Computed values

AuAgV (space group Cm), 1/1 SL by hybrid DFT (HSE06) -> mean density of states in a window of roughly ±0.4 eV centred on E_F 0.301 states/eV per atom
LiIr2Si (space group Fm-3m) by hybrid DFT (HSE06) -> Poisson's ratio from the Hill-averaged bulk and shear moduli 0.260, longitudinal acoustic velocity (polycrystalline average) 5.617 km/s, S-wave velocity of the polycrystalline material 3.201 km/s, Debye temperature from elastic constants 464.4 K
Cu2AlGaO4 (space group P-6m2), 2 + 2 superlattice by hybrid DFT (HSE06) (remark: doubtful: two programs disagree under PBEsol) -> hole effective mass (harmonic mean over directions) 2.938 m_e
chalcopyrite ZnSiSb₂ by DFT (PBEsol) -> hole effective mass (harmonic mean over directions) 0.085 m_e
PtIrFeCr (space group Pmm2), 1/1 SL by MS2 (remark: not the ground state) -> mean density of states in a window of roughly ±0.4 eV centred on E_F 0.899 states/eV per atom, degree of spin polarisation around E_F 14.04 %, maximum site-projected spin moment 3.113 Bohr magnetons
Ni₄RhTi (space group F4̄3m) by DFT (r2SCAN) -> volume 11.8 Å^3/atom
ZnCo₄Fe₂Si (space group P4/mmm), 1/1 SL by MACE-MPA-0 (machine-learned potential) -> VRH shear modulus G 87.60 GPa, E_VRH 231.4 GPa, Poisson's ratio from the Hill-averaged bulk and shear moduli 0.321, longitudinal acoustic velocity (polycrystalline average) 6.431 km/s, S-wave velocity of the polycrystalline material 3.305 km/s, Debye temperature from elastic constants 489.5 K
BiRu₃Ti₂Sb (space group R3m), 1/1 SL by GLLB-SC -> hole effective mass (harmonic mean over directions) 0.570 m_e
Rb2MnBr2Cl2 (space group I4/mmm), 1 + 1 superlattice by DFT (LDA) (remark: not the ground state) -> maximum site-projected spin moment 4.279 Bohr magnetons, MCA energy (positive for easy-axis anisotropy) -0.082 meV/atom, uniaxial magnetocrystalline anisotropy constant K_u (positive for easy axis) -0.434 MJ/m³, orbital magnetic moment μ_L of the most magnetic species 0.002 Bohr magnetons, VRH shear modulus G 8.56 GPa, E_VRH 23.43 GPa
Nd2CdHg (space group P4/mmm), 1 + 1 superlattice by hybrid DFT (HSE06) (remark: doubtful: the cells may be in different spin or electronic states, so their differences needn't come from the stated change) -> volume 28.2 Å^3/atom
CsRbH2Te2 (space group Pm), 1 + 1 superlattice by DFT (r2SCAN) -> formation energy per atom -0.66 eV/atom
Au₂InSb (space group Amm2) by DFT (r2SCAN) -> calculated band gap 0.00 eV
Co₂IrNb (space group Ama2) by PBEsol+DMFT -> largest screened d-shell local moment in the paramagnetic phase 0.351 Bohr magnetons, maximum instantaneous local moment of a d shell 1.726 Bohr magnetons, quasiparticle mass renormalisation 1.532
FeLa₂Ba (space group R3m) by WC -> mean density of states in a window of roughly ±0.4 eV centred on E_F 1.294 states/eV per atom
LaCuHg2 (space group Cmcm) by PET-MAD-S 1.6 (machine-learned potential) -> Debye temperature from elastic constants 129.5 K
Ni6SiGe (space group Fm-3m), 1 + 1 superlattice by DFT (r2SCAN) -> ρ_calc 8.766 g/cm^3, mean NN distance 2.475 angstrom, cell length a 7.001 angstrom, average distance from Si to its 12 nearest neighbors 2.475 angstrom, average distance from Ge to its 12 nearest neighbors 2.475 angstrom
TaZrSTe₃ (space group P3m1) by r2SCAN+D3(BJ) -> ρ_calc 7.065 g/cm^3, mean NN distance 2.733 angstrom, cell length a 3.759 angstrom, lattice constant c 13.20 angstrom, average distance from S to its 3 nearest neighbors 2.551 angstrom
W₂B₃ (space group Cmcm) by BLYP -> mean density of states in a window of roughly ±0.4 eV centred on E_F 0.397 states/eV per atom
Au₃RhTiHf (space group P4mm), 1/1 SL by rMS-RPBEl -> volume 16.8 Å^3/atom
Pt₂TiZrSi₄ (space group C2/m), 2/2 SL by HSEsol -> calculated band gap 0.00 eV
MgSe (space group P4₂/mnm) by DFT (PBEsol) -> volume 27.3 Å^3/atom
SnSiC (space group I4̄m2) by hybrid DFT (HSE06) (remark: doubtful: it includes the strain energy of another functional's geometry) -> formation energy per atom 0.69 eV/atom
RhNiTa₂ (space group P2/m), 4/4 SL by MACE-MPA-0 (machine-learned potential) -> volume 15.2 Å^3/atom
GePoS (space group P2₁/m) by rev-vdW-DF2 -> mean density of states in a window of roughly ±0.4 eV centred on E_F 0.503 states/eV per atom